Simulation summary

Co substituting for Si at the Σ3 (112)[1-10] symmetric tilt grain boundary in fluorite CoSi2, 2.89 at/nm² of solute by LDA (remark: the functionals differ on the solute's moment) → magnetic moment of the Co solute 0.00 μ_B
Co at the Σ5 (310)[001] symmetric tilt grain boundary in fcc Cu, substituting for Cu, 4.95 solute atoms per nm² by PBEsol → magnetic moment of the Co solute 1.61 μ_B
Co at the symmetric tilt GB in hcp Ru with boundary plane (10-11) and tilt axis [1-210], substitutional at Ru site, 7.6 solute atoms/nm² by PBEsol (remark: the functionals differ on the solute's moment) → magnetic moment of the Co solute 0.00 μ_B